We ran HSE06-D3(BJ)//r2SCAN+rVV10 with a CCSD(T) cluster correction on the reaction Br* + H* → HBr(g) (recombinative desorption) at two bonded surface atoms (Ge-Br and Ge-H) on H/Ge(110) surface, H-covered everywhere but the reaction site (cell cross-section 1.36 nm² parallel to the surface) (remark: r2SCAN+rVV10 missed its lab check on barriers) and found that its energy barrier is 2.14 eV, its E_b,rev referenced to the adsorbed products is 0.13 eV and its overall barrier height, largest energy difference between any state and a later, higher one, counting desorption is 2.34 eV.
When an O atom (neighbours In at 2.06 Å (which has 5 O), In at 2.13 Å (6 O), In at 2.15 Å (5 O); 2.97 Å from the defect) at an O vacancy (charge +2; the missing O was bonded to 1 In and 2 Ga; nearest metals In at 2.1 Å, Ga at 2.6 Å, Ga at 2.7 Å, Zn at 3.2 Å and In at 3.3 Å) in amorphous indium gallium zinc oxide with an atomic ratio of In:Ga:Zn = 2:1:1 is calculated with r²SCAN (remark: not checked against measurements; a learned potential made the glass; without the cell's charged background, about 0.2 eV higher per unit of positive charge; with the core hole its sign may differ), the O 1s BE shift (initial state only) vs. mean O BE of the defect-free film is -0.87 eV and the initial-state ΔBE(O 1s) vs. the same atom without the defect is -1.05 eV.
When the gas-phase reaction MoO2Br2 + cyclo[NHSiH2NHSiH2] → MoO(cyclo[NSiH2NHSiH2])(OH)Br2 (second reactant: a molecular model of a silazane ring of two Si; surface modeled: silicon nitride) is calculated with ωB97X-D3(BJ), the distance in the product between the formerly bonded H and N atoms is 4.10 Å, the H-N Mayer BO (cleaved bond, product) is 0.00, the new Mo–N bond length in the product is 1.87 Å, the Mayer bond order (MBO) of the newly formed Mo–N bond in the product is 1.16, the new H–O bond length in the product is 0.97 Å and the Mayer bond order (MBO) of the newly formed H–O bond in the product is 0.93.
When the reaction Al(CH3)ClF* → AlClF* + CH3* on Al-terminated Al3Ta(110) is calculated with RPBE//rev-vdW-DF2, the E_a from the adsorbed reactant is 0.92 eV and the apparent activation barrier, referenced to the gas-phase reactant is -0.36 eV.
We ran GGA-PBEsol on the Al adatom on Al/Ni-terminated D513 Ni2Al3(11-20) (ideal cut) (remark: not checked against measurements; its lowest form is Al on Ni's site plus Ni adatom; this ideal face wouldn't be stable in equilibrium) and found that its ΔE_f^eff vs. stoichiometric bulk at 300 °C is -0.48 eV.
We ran r2SCAN molecular dynamics on the recoil ejection of SiF from the surface of Si(100)-(2×1):F with one F per dimer Si atom (single trajectory, recoil energy 8.553 eV, whole SiF group kicked along the outward surface normal, 3 Si–Si bonds to the surface, group's Si atom 1.51 Å below the topmost atom, 1.18 nm² cell, 0 K) and found that its restoring force on the SiF group at t = 8.97 fs is 3.48 eV/Å, its restoring force on the SiF group at t = 18.77 fs is 4.63 eV/Å, its restoring force on the SiF group at t = 30.52 fs is 2.24 eV/Å, its restoring force on the SiF group at t = 45.05 fs is 1.12 eV/Å, its restoring force on the SiF group at t = 60.59 fs is 1.08 eV/Å and its restoring force on the SiF group at t = 80 fs is 0.93 eV/Å.
When the reaction Hf(NMe2)4 → Hf(NMe2)3* + NMe2* (Hf(NMe2)4 = tetrakis(dimethylamido)hafnium) at a full inhibitor layer of ethanol (bound by EtOH → C2H5O* + ½ H2; 4.7 per nm²) on clean Cu(111) (cell footprint 1.48 nm²) is calculated with rev-vdW-DF2//r2SCAN+rVV10 (remark: not checked against measurements; from a constrained structure, not a true saddle; includes a rearrangement of the surface; the inhibitors move aside, over an unknown barrier), the transition-state energy relative to the separated reactants is 0.83 eV and the surface reaction barrier starting from the adsorbed state is 1.37 eV.
We ran HSE06 ΔSCF on r2SCAN+rVV10 geometries on a C atom (in C4H12NSi; bonded to 3 H and C; one of 3 alike) of the adsorbed product of the step O-H* + SiH2(NHtBu)2 → O-SiH2(NHtBu)* + tBuNH2 on α-cristobalite SiO2(101) with 4.9 Q³ silanols/nm² (at a coverage of 0.61/nm²) (remark: not checked against measurements; the product may have lower forms) and found that its core-level C 1s binding-energy shift (relative to C bonded to 3 H and C in gaseous SiH2(NHtBu)2) is 0.14 eV.
When an O atom (of a hydroxyl; neighbours Ga at 1.96 Å (which has 5 O), Zn at 2.12 Å (4 O), In at 2.40 Å (5 O); H at 0.996 Å; 1.0 Å from the defect) at interstitial H (charge +1; as a hydroxyl; nearest metals Ga at 2.5 Å, Zn at 2.6 Å, Zn at 2.7 Å, In at 2.7 Å and Zn at 3.1 Å) in InGaZnO4 in the amorphous state is calculated with r2SCAN ΔSCF (remark: a learned potential made the glass; without the cell's charged background, about 0.2 eV higher per unit of positive charge), the ΔE_B(O 1s) with respect to the pristine-film O average is 1.44 eV.
When the dissociation of adsorbed Ru(OH) into adsorbed RuO and H on Ru(10-15) is calculated with optB88-vdW//rev-vdW-DF2 (remark: the same calculation in rev-vdW-DF2 missed its lab check), the E_a from the adsorbed reactant is 1.04 eV.
When the first intermediate in the aqueous cleavage of the B-O bond of B(OH)2-OSi(OH)3 (a cluster model of borosilicate glass) by water (helped by H2PO4⁻) (3 further explicit waters, etchant at 1 mol/L, associative path; at this point: adduct) is calculated with ωB97M-V/SMD//B3LYP-D4, the B–O(leaving group) Wiberg bond index is 0.81, the central B atomic charge (IAO) is 0.90 e and the IAO atomic charge on the departing O atom is -0.92 e.
We ran PBEsol ΔSCF on r2SCAN+rVV10 geometries on a C atom (bonded to 3 H and C; one of 4 alike) of gaseous (diisopropylamino)silane (SiH3(NiPr2)) (isolated, in vacuum) and found that its C 1s BE (vs. E_vac, one-point calibration to experiment) is 290.35 eV and its E_B(C 1s) − E_B(C 1s of C bonded to 4 H in gas-phase CH4) is -0.49 eV.
When H2PO4⁻-assisted hydrolysis of the Si–N bond in Si(NH2)3-NH2 (a silicon nitride cluster model) in aqueous solution (explicit solvation by 3 further H2O, 1 mol dm⁻³ etchant, by an associative mechanism) is calculated with r2SCAN-D4/SMD//B3LYP-D4 (remark: this method missed its lab check), the ΔG_RC relative to isolated reactants (T = 25 °C) is 1.1 kJ mol⁻¹, the ΔG of TS1 for Si-O bond formation at 25 °C with respect to the separate reactants is 22.2 kJ mol⁻¹, the Gibbs energy change from the separated reactants to the first intermediate (adduct) at 25 °C is -24.6 kJ mol⁻¹, the ΔG(TS2, 2 H transfers) vs. separated reactants at 25 °C is -21.9 kJ mol⁻¹, the Gibbs free energy change from the separated reactants to the second intermediate, an adduct, at 25 °C is -58.1 kJ mol⁻¹ and the ΔG(TS3, Si–O formation) vs. separated reactants at 25 °C is 17.4 kJ mol⁻¹.
We ran HSE06 on Si_{O} in t-ZrO2 (remark: an unsure finite-size correction; the host's gap may be too narrow) and found that its (6+/4+) charge transition level above the VBM is 4.55 eV and its (6+/4+) charge transition level below the CBM is 1.18 eV.
We ran r2SCAN+rVV10 on an inhibitor layer of (dimethylamino)trimethylsilane (bound by SiMe3(NMe2) → SiC5H14N* + ½ H2) on pristine (100) surface of TiN (cell footprint 1.78 nm²) (remark: this method missed its lab check on layers' densities and losses; its electronic state is in doubt; this layer may not form) and found that its stepwise reaction energy per added molecule for a coverage increase from 0 to 0.6 molecules/nm² is -0.99 eV, its stepwise reaction energy per added molecule for a coverage increase from 0.6 to 1.1 molecules/nm² is -1.11 eV, its stepwise reaction energy per added molecule for a coverage increase from 1.1 to 1.7 molecules/nm² is -0.98 eV, its stepwise reaction energy per added molecule for a coverage increase from 1.7 to 2.2 molecules/nm² is -0.88 eV and its stepwise reaction energy per added molecule for a coverage increase from 2.2 to 2.8 molecules/nm² is 1.55 eV.
We ran r²SCAN on an O atom (bonded to 3 Ga at 1.87 to 1.95 Å) (the 3rd highest in coupling of 3 such) in amorphous Ga2O3 (defect-free, quenched sample 1) (remark: such values missed their lab check; a learned potential made the glass) and found that its ¹⁷O quadrupolar coupling constant C_Q is 5.38 MHz and its asymmetry parameter η of the electric field gradient tensor is 0.64.